DFT results

| crystal | space group | system | theory | conduction-electron plasma energy [eV] |
|---|---|---|---|---|
| Ca<sub>2</sub>YS<sub>3</sub> | P-3m1, no. 164 | - | r2SCAN+rVV10, from the optical spectrum | 3.46 |
| C15b CaMgNi<sub>4</sub> | - | - | r2SCAN, from the optical spectrum | 3.36 |
| Y<sub>2</sub>H<sub>3</sub>F | Pn-3m, no. 224 | - | r2SCAN, from the optical spectrum | 3.75 |
| KTl<sub>15</sub>Bi<sub>4</sub> | P4/mmm, no. 123 | - | r2SCAN+rVV10, from the optical spectrum | 3.40 |
| ErLuTe<sub>2</sub> | R-3m, no. 166 | - | r2SCAN, from the optical spectrum | 5.90 |
| cubic Laves phase UMn<sub>2</sub> | - | - | r2SCAN, from the optical spectrum | 3.04 |
| Mg<sub>5</sub>In<sub>2</sub>Ga | I4/mcm, no. 140 | - | r2SCAN, from the optical spectrum | 5.64 |
| Ge<sub>3</sub>Te<sub>2</sub>Cl<sub>6</sub> | P-3, no. 147 | wavelength: 555, thickness: 200 | r2SCAN+rVV10, from the optical spectrum | 2.08 |
| Rb4K2O | I4/mmm | - | r2SCAN, from the optical spectrum | 2.61 |
| InTa2Nb6S24 | C2/m | - | r2SCAN, from the optical spectrum | 4.86 |
| Y<sub>2</sub>BiO<sub>2</sub> | I4/mmm, no. 139 | - | r2SCAN, from the optical spectrum | 4.84 |
| KLi<sub>2</sub>Ba<sub>3</sub>Ag<sub>2</sub>Po<sub>2</sub>Te<sub>6</sub> | Cmm2, no. 35 | - | r2SCAN+rVV10, from the optical spectrum | 4.57 |